cubic NaCl (110)/cubic BAs (110) interface by r²SCAN+rVV10 with HSE06 band edges → valence-band edge of the film above that of the substrate -3.63 eV, conduction-band edge of the film above that of the substrate 1.30 eV
orthorhombic Y3TaO7 (100)/cubic CdSe (110) interface by r²SCAN+rVV10 with HSE06 band edges → valence-band edge of the film above that of the substrate -1.52 eV, conduction-band edge of the film above that of the substrate 2.15 eV
rhombohedral CuCrO2 (01-12)/tetragonal ZnSiAs2 (101) interface by r²SCAN+rVV10 with HSE06 band edges → valence-band edge of the film above that of the substrate -1.20 eV, conduction-band edge of the film above that of the substrate 0.362 eV
rhombohedral RbNdO2 (10-14)/cubic GaAs (111)B interface, lattice match 2 by r²SCAN+rVV10 with HSE06 band edges (remark: 4f levels left out) → valence-band edge of the film above that of the substrate -2.20 eV, conduction-band edge of the film above that of the substrate 1.29 eV
tetragonal InGaAs2 (100) [zincblende (110)]/cubic SrSe (100) interface by r²SCAN+rVV10 with HSE06 band edges → valence-band edge of the film above that of the substrate 1.10 eV, conduction-band edge of the film above that of the substrate -1.28 eV
Ima2 Sr2In2O5(100) on F-43m GaAs(110) by r²SCAN+rVV10 with HSE06 band edges → valence-band edge of the film above that of the substrate -0.739 eV, conduction-band edge of the film above that of the substrate 0.254 eV
tetragonal AgInTe2 (110)/cubic Si (110) interface by r²SCAN+rVV10 with HSE06 band edges → valence-band edge of the film above that of the substrate -0.286 eV, conduction-band edge of the film above that of the substrate -0.604 eV
SiO2 (001) [I-42d]/monoclinic BiVO4 (010) interface, lattice match 2 by r²SCAN+rVV10 with HSE06 band edges → valence-band edge of the film above that of the substrate -1.78 eV, conduction-band edge of the film above that of the substrate 2.91 eV
tetragonal MgGeAs2 (001)/orthorhombic YCuS2 (100) interface by r²SCAN+rVV10 with HSE06 band edges → valence-band edge of the film above that of the substrate 0.785 eV, conduction-band edge of the film above that of the substrate -0.353 eV
tetragonal ZnF2 (110)/tetragonal ScVO4 (101) interface, lattice match 3 by r²SCAN+rVV10 with HSE06 band edges → valence-band edge of the film above that of the substrate -2.07 eV, conduction-band edge of the film above that of the substrate -0.0530 eV
orthorhombic RuP2 (010)/tetragonal AgAlSe2 (103) interface by r²SCAN+rVV10 with HSE06 band edges → valence-band edge of the film above that of the substrate 0.566 eV, conduction-band edge of the film above that of the substrate -0.700 eV
Pnma BaCu2Se2(101) on R-3m Sb2Te3(0001) by r²SCAN+rVV10 with HSE06 band edges → valence-band edge of the film above that of the substrate -0.0177 eV, conduction-band edge of the film above that of the substrate 1.46 eV
cubic BeTe (100)/tetragonal BaTiO3 (100) interface, lattice match 2 by r²SCAN+rVV10 with HSE06 band edges → valence-band edge of the film above that of the substrate 2.74 eV, conduction-band edge of the film above that of the substrate 1.84 eV
tetragonal CaWO4 (001)/tetragonal ZrO2 (100) interface, lattice match 2 by r²SCAN+rVV10 with HSE06 band edges → valence-band edge of the film above that of the substrate -1.02 eV, conduction-band edge of the film above that of the substrate -1.13 eV
tetragonal SrS2 (112)/orthorhombic LaYO3 (100) interface by r²SCAN+rVV10 with HSE06 band edges → valence-band edge of the film above that of the substrate 1.84 eV, conduction-band edge of the film above that of the substrate -2.14 eV
P21/m In6S7(100) on F-43m GaAs(110) by r²SCAN+rVV10 with HSE06 band edges → valence-band edge of the film above that of the substrate 0.363 eV, conduction-band edge of the film above that of the substrate -0.238 eV